First-principles data

compound & space group & system & theory & adsorption energy of whole O2 in RPBE [eV] \\
\hline
ZrAgZn & P6$_{3}$/mmc, #194 & (10-12) surface plane & RPBE & -3.08 \\